Computed values

amorphous In-Ga-Zn-O (In:Ga:Zn = 2:1:3), O atom (neighbours In at 2.13 Å (which has 5 O), In at 2.16 Å (5 O), In at 2.23 Å (6 O), In at 2.27 Å (6 O); 2.84 Å from the defect) at an O vacancy (charge 0; the missing O was bonded to 1 In, 1 Ga and 1 Zn; nearest metals Ga at 1.7 Å, Zn at 1.7 Å, In at 2.2 Å, In at 3.0 Å and Zn at 3.3 Å)
functional: LAK ΔSCF on r2SCAN geometries
remark: not checked against measurements; a learned potential made the glass
O 1s XPS binding energy shift vs. the mean over O atoms in the defect-free film: 0.01 eV

SiO2/Si(001) interface, O atom (bonded to 2 Si at 1.61 to 1.63 Å with an angle of 152°; 3.2 Å from the defect's centre; 0.4 Å into the amorphous SiO2 from the interface) at a regular Si-Si bond with added H (charge +1; 0.1 Å into the Si from the interface) in a stack
functional: HSE06 ΔSCF
remark: atoms' shifts narrowly missed their lab check; one small model of the interface; the passivant doesn't stay bonded at the defect; the named bond stays whole, and another breaks
O 1s binding energy shift relative to the average inside the defect-free amorphous SiO2: -0.20 eV

amorphous In-Zn mixed oxide with a molar In-to-Zn ratio of 1:3, O atom (neighbours Zn at 2.01 Å (which has 4 O), Zn at 2.01 Å (5 O), In at 2.09 Å (5 O), Zn at 2.10 Å (4 O)), defect-free, melt-quenched sample 6
functional: r2SCAN ΔSCF
remark: not checked against measurements; a learned potential made the glass
O 1s XPS binding energy shift vs. the mean over O atoms in the defect-free film: 0.07 eV

amorphous In-Ga-Zn-O (In:Ga:Zn = 1:3:2), O atom (neighbours Ga at 1.87 Å (which has 4 O), Zn at 2.13 Å (5 O), Ga at 2.19 Å (5 O), In at 2.26 Å (6 O); 2.6 Å from the defect) at an O vacancy (charge +2; the missing O was bonded to 1 In and 2 Ga; nearest metals In at 2.2 Å, Ga at 2.4 Å, Ga at 2.8 Å, Ga at 2.9 Å and Zn at 3.0 Å)
functional: HSE06 ΔSCF on r2SCAN geometries
remark: not checked against measurements; a learned potential made the glass; without the cell's charged background, about 0.2 eV higher per unit of positive charge
O 1s XPS binding energy shift vs. the mean over O atoms in the defect-free film: 0.21 eV

amorphous In-Ga-Zn-O (In:Ga:Zn = 1:2:1), O atom (neighbours Ga at 1.82 Å (which has 4 O), Ga at 1.86 Å (4 O), In at 2.18 Å (5 O)), defect-free, melt-quenched sample 5
functional: HSE06 ΔSCF on r2SCAN geometries
remark: not checked against measurements; a learned potential made the glass
O 1s XPS binding energy shift vs. the mean over O atoms in the defect-free film: 0.48 eV

amorphous In-Ga mixed oxide with a molar In-to-Ga ratio of 2:1, O atom (neighbours In at 2.05 Å (which has 7 O), In at 2.09 Å (5 O), Ga at 2.11 Å (5 O), In at 2.14 Å (5 O); 2.52 Å from the defect) at interstitial H (charge -1; as H on metal; nearest metals Ga at 1.6 Å, In at 2.1 Å, In at 2.6 Å, In at 3.2 Å and In at 3.5 Å)
functional: LAK ΔSCF on r2SCAN geometries
remark: not checked against measurements; a learned potential made the glass; usually not the lowest form at this charge; without the cell's charged background, about 0.2 eV higher per unit of positive charge
O 1s XPS binding energy shift vs. the mean over O atoms in the defect-free film: -0.15 eV

amorphous In-Zn mixed oxide with a molar In-to-Zn ratio of 1:5, O atom (neighbours Zn at 1.99 Å (which has 5 O), Zn at 2.00 Å (4 O), Zn at 2.01 Å (4 O), Zn at 2.03 Å (4 O)), defect-free, melt-quenched sample 3
functional: r2SCAN ΔSCF
remark: not checked against measurements; a learned potential made the glass
O 1s XPS binding energy shift vs. the mean over O atoms in the defect-free film: 0.15 eV

glassy In2O3, O atom (neighbours In at 2.15 Å (which has 6 O), In at 2.16 Å (5 O), In at 2.19 Å (5 O), In at 2.33 Å (4 O); 2.47 Å from the defect) at an O vacancy holding two H (charge 0; as two H on metals; the missing O was bonded to 4 In; nearest metals In at 2.0 Å, In at 2.2 Å, In at 2.3 Å, In at 2.4 Å and In at 3.3 Å)
functional: LAK ΔSCF on r2SCAN geometries
remark: not checked against measurements; a learned potential made the glass
O 1s XPS binding energy shift vs. the mean over O atoms in the defect-free film: 0.00 eV